{"compound": "amorphous Hf59Ti41 oxide", "method": "r²SCAN", "remark": "a learned potential made the glass", "static dielectric constant": 21.5}
{"compound": "amorphous Hf67Al27Zr6 oxide", "method": "r²SCAN", "remark": "a learned potential made the glass", "static dielectric constant": 18.2}
{"compound": "a-Se80Ga13Ag7", "method": "r2SCAN+rVV10", "remark": "a learned potential made the glass", "density [g/cm³]": 4.816, "Young's modulus [GPa]": 21.6, "mean coordination": 2.74, "mean bond length [Å]": 2.466, "formation energy [eV/atom]": -0.126}
{"compound": "a-Ta2O5-TiO2-Sc2O3 (45 mol% TiO2 and 6.2 mol% Sc2O3, balance Ta2O5)", "method": "r2SCAN+rVV10", "remark": "a learned potential made the glass", "density [g/cm³]": 6.532, "Young's modulus [GPa]": 106, "mean coordination of the cations": 5.70, "mean bond length [Å]": 1.966, "formation energy [eV/atom]": -3.14}
{"compound": "amorphous Ta2O5-doped SiO2 (21.2 mol% Ta2O5)", "method": "HSE06", "remark": "a learned potential made the glass", "calculated gap with tail states [eV]": 5.30}
{"compound": "amorphous Ga2O3-doped SnO2 (13 mol% Ga2O3)", "method": "r2SCAN with HSE06's shift", "remark": "a learned potential made the glass", "refractive index at 633 nm": 2.067}
{"compound": "amorphous Fe70B19Ni11", "method": "r²SCAN", "remark": "a learned potential made the glass", "density [g/cm³]": 7.495, "mean coordination": 12.3, "mean bond length [Å]": 2.476, "formation energy [eV/atom]": 0.0166}
{"compound": "a-Te78Ge13Sb9", "method": "r2SCAN with HSE06's shift", "remark": "a learned potential made the glass", "refractive index at 1550 nm": 4.895}
{"compound": "a-Hf0.84Zr0.16O2", "method": "r²SCAN", "remark": "a learned potential made the glass", "static dielectric constant": 19.1}
{"compound": "amorphous Ta45Y45Al10 oxide", "method": "r2SCAN with HSE06's shift", "remark": "a learned potential made the glass", "calculated Tauc gap [eV]": 4.92, "refractive index at 633 nm": 2.033}
{"compound": "amorphous Hf88Zr12 oxide", "method": "r²SCAN", "remark": "a learned potential made the glass", "static dielectric constant": 20.3}
{"compound": "a-S49As22In17Se12", "method": "r2SCAN+rVV10", "remark": "a learned potential made the glass", "density [g/cm³]": 3.928, "Young's modulus [GPa]": 25.8, "mean coordination": 3.03, "mean bond length [Å]": 2.473, "formation energy [eV/atom]": -0.286}
{"compound": "a-Si0.69N0.31 (2.645 g/cc)", "method": "r2SCAN+rVV10", "remark": "a learned potential made the glass", "Young's modulus [GPa]": 160, "mean coordination": 3.66, "mean bond length [Å]": 2.045, "formation energy [eV/atom]": -0.393, "pressure [GPa]": 0.22}
{"compound": "a-In2O3-SnO2-MgO-SiO2 (27.8 mol% SnO2, 26.4 mol% MgO and 6.9 mol% SiO2, balance In2O3)", "method": "r²SCAN", "remark": "a learned potential made the glass", "static dielectric constant": 14.8}
{"compound": "a-SiO2-Al2O3-Y2O3 (19.7 mol% Al2O3 and 11.8 mol% Y2O3, balance SiO2)", "method": "r2SCAN with HSE06's shift", "remark": "a learned potential made the glass", "calculated Tauc gap [eV]": 6.46, "refractive index at 633 nm": 1.650}
{"compound": "a-In2O3-MgO-SnO2 (30.8 mol% MgO and 15.4 mol% SnO2, balance In2O3)", "method": "r²SCAN", "remark": "a learned potential made the glass", "static dielectric constant": 15.3}
{"compound": "a-B0.64Si0.36O1.31N0.25", "method": "r2SCAN with HSE06's shift", "remark": "a learned potential made the glass", "refractive index at 633 nm": 1.549}
{"compound": "a-Ge40Se34As26", "method": "r2SCAN with HSE06's shift", "remark": "a learned potential made the glass; this method failed a lab check: Tauc gap, between like materials", "calculated Tauc gap [eV]": 0.718}
{"compound": "a-Sn0.73Zn0.27O1.73", "method": "r2SCAN with HSE06's shift", "remark": "a learned potential made the glass", "refractive index at 633 nm": 2.076}
{"compound": "a-Se45Ge35As20", "method": "r2SCAN with HSE06's shift", "remark": "a learned potential made the glass; this method failed a lab check: Tauc gap, between like materials", "calculated Tauc gap [eV]": 1.08}
{"compound": "a-Si0.39C0.33H0.28 (1.916 g/cc)", "method": "r2SCAN with HSE06's shift", "remark": "a learned potential made the glass; this method failed a lab check: refractive index", "refractive index at 633 nm": 2.153}
{"compound": "a-Te82Ga10Si8", "method": "HSE06", "remark": "a learned potential made the glass", "calculated gap without tail states [eV]": 1.30}
{"compound": "a-Si0.89Sr0.11O1.57N0.21", "method": "HSE06", "remark": "a learned potential made the glass", "calculated gap with tail states [eV]": 4.55}
{"compound": "a-Si0.7B0.23Ca0.07O1.34N0.31", "method": "r2SCAN with HSE06's shift", "remark": "a learned potential made the glass", "calculated Tauc gap [eV]": 5.91, "refractive index at 633 nm": 1.584}